r²SCAN+rVV10 run on OH/H-terminated Si0.5Ge0.5(100) (OH on Si and H on Ge of each dimer, alternating sides along the row), surface Ge atom (bonded to H, Si and Ge, and to C of the adsorbate; 1.4 Å below the adsorbate-free surface's top heavy atom) beside reacted hexafluoroacetylacetone (enol) (inserted into a surface Ge-Si bond), adsorption density 0.82 nm⁻² (remark: one random arrangement of the alloy; other products may be lower) finished: d_Ge-H = 1.55 Å, d_Ge-Si = 2.41 Å, germanium–germanium bond length = 2.44 Å, surface–adsorbate Ge–C bond length = 2.06 Å